DFT results

compound	symmetry	method	calculated electronic band gap [eV]
Ga8Sb7P	F-43m	DFT-HSE06	0.27